{"formula": "orthorhombic CsCuO", "sg": "#63", "xc": "DFT-PBEsol", "ΔE_f [eV/atom]": -1.00}